orthorhombic YAgS2 (Pnma, no. 62), (100) facet, terminated by S over Ag | r²SCAN | surface energy σ 0.58 J/m^2